First-principles data

formula; symmetry; system; functional; remark; result
orthorhombic HfRhSi; Pnma; relaxed using the r2SCAN functional, b the shortest axis and c the longest; r2SCAN; -; "ρ₀λ product along a (constant mean free path approximation) 21.4 ×10⁻¹⁶ Ω m²; product of bulk resistivity and electron mean free path for current along b, with constant mean free path 15.4 ×10⁻¹⁶ Ω m²; (ρ₀λ)_c, constant mean free path 14.3 ×10⁻¹⁶ Ω m²; ρλ (constant λ, from direction-averaged σ) 16.5 ×10⁻¹⁶ Ω m²"
tetragonal LuZnSn₂; P4/nmm; r2SCAN lattice parameters and atomic positions; LAK; -; "ρ₀λ product along a (constant mean free path approximation) 12.6 ×10⁻¹⁶ Ω m²; (ρ₀λ)_c, constant mean free path 20.2 ×10⁻¹⁶ Ω m²; ρλ (constant λ, from direction-averaged σ) 14.4 ×10⁻¹⁶ Ω m²"
hexagonal La₂B₃Br; P6̄m2; r2SCAN lattice parameters and atomic positions; HSE06; -; "ρ₀λ product along a (constant mean free path approximation) 45.2 ×10⁻¹⁶ Ω m²; (ρ₀λ)_c, constant mean free path 48.8 ×10⁻¹⁶ Ω m²; ρλ (constant λ, from direction-averaged σ) 46.3 ×10⁻¹⁶ Ω m²"
tetragonal LaOs₂Si₂; I4/mmm; -; LAK; not checked against measurements; "ρ₀λ product along a (constant mean free path approximation) 22.4 ×10⁻¹⁶ Ω m²; (ρ₀λ)_c, constant mean free path 10.1 ×10⁻¹⁶ Ω m²; (ρ₀λ)_avg, average over transport directions, constant mean free path 15.9 ×10⁻¹⁶ Ω m²"
delta-Ni₂Si; -; -; TASK; not checked against measurements; "ρ₀λ product along a (constant mean free path approximation) 10.5 ×10⁻¹⁶ Ω m²; product of bulk resistivity and electron mean free path for current along b, with constant mean free path 11.2 ×10⁻¹⁶ Ω m²; (ρ₀λ)_c, constant mean free path 12.4 ×10⁻¹⁶ Ω m²; (ρ₀λ)_avg, average over transport directions, constant mean free path 11.3 ×10⁻¹⁶ Ω m²"
cubic ordered Mg₀.₅Zn₀.₅Ag; Fm3̄m; r2SCAN lattice parameters and atomic positions; LAK; -; resistivity–mean free path product, constant-λ approximation 8.79 ×10⁻¹⁶ Ω m²
tetragonal SrPdSn₃; I4mm; r2SCAN lattice parameters and atomic positions; r2SCAN + SOC; -; "ρ₀λ product along a (constant mean free path approximation) 18.5 ×10⁻¹⁶ Ω m²; (ρ₀λ)_c, constant mean free path 25.0 ×10⁻¹⁶ Ω m²; ρλ (constant λ, from direction-averaged σ) 20.3 ×10⁻¹⁶ Ω m²"
Pt13In9; C2/m; r2SCAN structure, axes b < c < a; r2SCAN + SOC; -; ρλ (constant λ, from direction-averaged σ) 24.3 ×10⁻¹⁶ Ω m²
cubic Pt₃In₇; Im3̄m; r2SCAN lattice parameters and atomic positions; HSE06; -; resistivity–mean free path product, constant-λ approximation 21.1 ×10⁻¹⁶ Ω m²
L10 TiAl; -; -; r2SCAN + SOC; not checked against measurements; "ρ₀λ product along a (constant mean free path approximation) 8.44 ×10⁻¹⁶ Ω m²; (ρ₀λ)_c, constant mean free path 10.7 ×10⁻¹⁶ Ω m²; (ρ₀λ)_avg, average over transport directions, constant mean free path 9.07 ×10⁻¹⁶ Ω m²"
rhombohedral ZrCo₃B₂; R3̄m; r2SCAN lattice parameters and atomic positions; PBEsol; -; "ρ₀λ product along a (constant mean free path approximation) 29.1 ×10⁻¹⁶ Ω m²; (ρ₀λ)_c, constant mean free path 9.71 ×10⁻¹⁶ Ω m²; ρλ (constant λ, from direction-averaged σ) 17.5 ×10⁻¹⁶ Ω m²"
tetragonal Cu₂Sb; P4/nmm; -; PBEsol; not checked against measurements; "ρ₀λ product along a (constant mean free path approximation) 10.5 ×10⁻¹⁶ Ω m²; (ρ₀λ)_c, constant mean free path 12.6 ×10⁻¹⁶ Ω m²; (ρ₀λ)_avg, average over transport directions, constant mean free path 11.1 ×10⁻¹⁶ Ω m²"
eta-TiNi3; P63/mmc; r2SCAN structure; r2SCAN; -; "ρ₀λ product along a (constant mean free path approximation) 62.0 ×10⁻¹⁶ Ω m²; (ρ₀λ)_c, constant mean free path 33.5 ×10⁻¹⁶ Ω m²; ρλ (constant λ, from direction-averaged σ) 48.3 ×10⁻¹⁶ Ω m²"
cubic Li₂AuIn; F4̄3m; -; PBEsol; not checked against measurements; resistivity–mean free path product, constant-λ approximation 9.69 ×10⁻¹⁶ Ω m²
hexagonal LuPtSn; P6̄2m; r2SCAN lattice parameters and atomic positions; PBEsol; -; "ρ₀λ product along a (constant mean free path approximation) 42.8 ×10⁻¹⁶ Ω m²; (ρ₀λ)_c, constant mean free path 14.1 ×10⁻¹⁶ Ω m²; ρλ (constant λ, from direction-averaged σ) 25.5 ×10⁻¹⁶ Ω m²"
Mg3Pt; P63/mmc; r2SCAN structure; PBEsol; -; "ρ₀λ product along a (constant mean free path approximation) 11.2 ×10⁻¹⁶ Ω m²; (ρ₀λ)_c, constant mean free path 10.5 ×10⁻¹⁶ Ω m²; ρλ (constant λ, from direction-averaged σ) 11.0 ×10⁻¹⁶ Ω m²"
tetragonal Ta₂Co; I4/mcm; r2SCAN lattice parameters and atomic positions; PBEsol; -; "ρ₀λ product along a (constant mean free path approximation) 12.4 ×10⁻¹⁶ Ω m²; (ρ₀λ)_c, constant mean free path 12.3 ×10⁻¹⁶ Ω m²; ρλ (constant λ, from direction-averaged σ) 12.4 ×10⁻¹⁶ Ω m²"
monoclinic Rh₂Ga₉; P2₁/c; relaxed using the r2SCAN functional, b the shortest axis and c the longest; HSE06; -; ρλ (constant λ, from direction-averaged σ) 27.6 ×10⁻¹⁶ Ω m²
tetragonal SrOs₂P₂; I4/mmm; r2SCAN lattice parameters and atomic positions; r2SCAN + SOC; -; "ρ₀λ product along a (constant mean free path approximation) 16.6 ×10⁻¹⁶ Ω m²; (ρ₀λ)_c, constant mean free path 29.0 ×10⁻¹⁶ Ω m²; ρλ (constant λ, from direction-averaged σ) 19.4 ×10⁻¹⁶ Ω m²"
tetragonal ScNi₂Si₂; I4/mmm; r2SCAN lattice parameters and atomic positions; HSE06; -; "ρ₀λ product along a (constant mean free path approximation) 11.8 ×10⁻¹⁶ Ω m²; (ρ₀λ)_c, constant mean free path 6.25 ×10⁻¹⁶ Ω m²; ρλ (constant λ, from direction-averaged σ) 9.12 ×10⁻¹⁶ Ω m²"
ZrCuGa; P63/mmc; -; RPBE; "not checked against measurements; the lattice has imaginary phonons at 295 K in one or more functionals"; "ρ₀λ product along a (constant mean free path approximation) 12.6 ×10⁻¹⁶ Ω m²; (ρ₀λ)_c, constant mean free path 8.33 ×10⁻¹⁶ Ω m²; (ρ₀λ)_avg, average over transport directions, constant mean free path 10.7 ×10⁻¹⁶ Ω m²"
Hf5ZnSb3; P63/mcm; r2SCAN structure; HSE06; -; "ρ₀λ product along a (constant mean free path approximation) 27.7 ×10⁻¹⁶ Ω m²; (ρ₀λ)_c, constant mean free path 25.8 ×10⁻¹⁶ Ω m²; ρλ (constant λ, from direction-averaged σ) 27.0 ×10⁻¹⁶ Ω m²"
Os; P63/mmc; r2SCAN structure; HSE06; -; "ρ₀λ product along a (constant mean free path approximation) 6.78 ×10⁻¹⁶ Ω m²; (ρ₀λ)_c, constant mean free path 4.38 ×10⁻¹⁶ Ω m²; ρλ (constant λ, from direction-averaged σ) 5.73 ×10⁻¹⁶ Ω m²"
CaMgPd; Pnma; r2SCAN structure, axes b < a < c; PBEsol; -; "ρ₀λ product along a (constant mean free path approximation) 16.8 ×10⁻¹⁶ Ω m²; product of bulk resistivity and electron mean free path for current along b, with constant mean free path 14.5 ×10⁻¹⁶ Ω m²; (ρ₀λ)_c, constant mean free path 18.7 ×10⁻¹⁶ Ω m²; ρλ (constant λ, from direction-averaged σ) 16.5 ×10⁻¹⁶ Ω m²"